crystal, space group, method, remark, result
CuNi₂Co, "P4/mmm, tetragonal", r2SCAN meta-GGA, "metallic, and in good metals electrons carry most of the heat", Pugh's ratio B/G 2.30; longitudinal speed of sound 5.84 km s⁻¹; transverse wave speed cT 3.07 km s⁻¹; average sound velocity 3.43 km s⁻¹; ΘD 462 K; minimum phonon thermal conductivity 1.4 W/(m K)
ZnPt₅Ni₄, "P4/mmm, tetragonal", r2SCAN meta-GGA, -, ΔHf -0.22 eV per atom
lead diformate, "P2₁2₁2₁, orthorhombic", r2SCAN+rVV10, -, convex hull distance ΔE_hull 133 meV atom⁻¹; E_coh 4.92 eV per atom; crystallographic density Dx 4.81 g cm⁻³; formation enthalpy with spin-orbit coupling -1.034 eV per atom
TaTlSBr₄, "C2, monoclinic", r2SCAN+rVV10, -, principal component of the electric field gradient at the thallium site 3.62 ×10²¹ V/m²; EFG asymmetry parameter η at the Tl site 0.45; principal component of the electric field gradient at the tantalum site 1.94 ×10²¹ V/m²; EFG asymmetry parameter η at the Ta site 0.01; size of the Ta NMR quadrupolar coupling CQ 149 MHz; highest ν_NQR(Ta) 31.9 MHz
Sn₆Fe₆Lu, "P6/mmm, hexagonal", r2SCAN meta-GGA, -, average partial charge on lutetium by Bader partitioning 1.50 e; average partial charge on iron by Bader partitioning 0.01 e; average partial charge on tin by Bader partitioning -0.26 e
Pu₂CeNa₃S₆, "C2/m, monoclinic", r2SCAN meta-GGA, -, energy separation to the next valence band of the same spin 0.49 eV; energy spacing ΔE between the α- and β-spin valence-band tops 2.19 eV
Co₆TiP₄, "P6̄m2, hexagonal", r2SCAN meta-GGA, -, CIELAB lightness L* 78; CIELAB a* -2; CIELAB b* 3; chroma (C*ab) 3
In₃MoZr₄, "P4/mmm, tetragonal", r2SCAN meta-GGA, -, Zr 4d PDOS at EF (states/eV/Zr atom) 0.97; Mo 4d PDOS at EF (states/eV/Mo atom) 0.60; In 5s PDOS at EF (states/eV/In atom) 0.041; In 5p PDOS at EF (states/eV/In atom) 0.27